{"formula": "InGa₃Sb₂As₂", "sg": "R3m", "xc": "vdW-DF2", "V/N [Å³ per atom]": 31.1}